γ-lithium iron(III) oxide in I4_1/amd / HSE06 / size of the largest magnetic moment inside any iron atomic sphere 4.01 μ_B / size of the largest magnetic moment inside any oxygen atomic sphere 0.10 μ_B; vs experiment: ordered moment 4.5 μB (tetragonal, for Fe, 77 K)